Simulation summary

Crystal & System & Theory & Remark & Thermochemical threshold energy at 0 K [eV] \\
\hline
gas-phase electron-impact dissociative ionization NbCl4 + e⁻ → Cl⁺ + NbCl3 + 2e⁻ & - & ωB97M-V//ωB97X-D3(BJ) & not checked against measurements & 17.04 \\
F-loss channel forming InF(OH)⁻ in DEA to gaseous InF2(OH) & - & CCSD(T)//ωB97X-D3(BJ) & not checked against measurements & 1.68 \\
gas-phase EI fragmentation TaCl4Br + e⁻ → [TaCl3Br]⁺ + Cl + 2e⁻ & - & PBE0-D3(BJ)//ωB97X-D3(BJ) & not checked against measurements & 10.68 \\
gas-phase ion-pair formation e⁻ + SrMe → Sr⁺ + CH3⁻ + e⁻ & - & r²SCAN-D4//ωB97X-D3(BJ) & not checked against measurements & 7.16 \\
formation of the SiCl⁺/SiCl3⁻ ion pair in electron collisions with free Si(SiCl3)Cl molecules & - & CCSD(T)//ωB97X-D3(BJ) & not checked against measurements & 6.95 \\
gas-phase dissociative electron attachment e⁻ + HtBu-amd → (CH3)3CNHC(CH2)NC(CH3)3 + H⁻ & parent molecule: N,N'-di-tert-butylacetamidine & ωB97M-V//ωB97X-D3(BJ) & not checked against measurements & 3.33 \\
gas-phase dissociative ionization e⁻ + Rh(Me-amd)(C2H4) → Rh(Me-amd)⁺ + C2H4 + 2 e⁻ & Me-amd: N,N'-dimethylacetamidinato & PBE0-D3(BJ)//ωB97X-D3(BJ) & not checked against measurements & 8.21 \\
gas-phase dissociative ionization e⁻ + Cu(acac)(NH3) → Cu(NH3)⁺ + acac + 2 e⁻ & acac: acetylacetonato & PBE0-D3(BJ)//ωB97X-D3(BJ) & not checked against measurements & 9.77 \\